First-principles data

crystal  space group  case  functional  theoretical band gap [eV]
KRhO₂  P3̄m1  -  HSE06 hybrid DFT  3.4
Mg₃BN₃ (magnesium boron nitride)  P4/mmm  -1.2% strain applied along the [001] axis  DD-r2SCANH  1.7
GeSi₇  Cm  -  DFT (PBEsol)  0.4
Cd₄HgSSe₄  R3m  -  DD-r2SCANH  1.2
CaZrZnGa  F-43m  -  HSE06 hybrid DFT  0.0
Sc₃SiTe₂  C2/m  -  HISS  0.0
CsK₂InCl₆  R3  (0001) in-plane biaxial strain of +2%  B3PW91  5.4
Ba₃Mg₃Pd₃ZnCd₂  Cm  -  HSE12s  0.0
PtS₂Cl₆  P1̄  -  HSE06+D3(BJ)  3.2
TiRhZn  C2/c  -  DFT (PBEsol)  0.0
Y2O2Se  P-3m1  -  HSE06 hybrid DFT  3.2
SiSn  R3̄m  -  HISS  0.0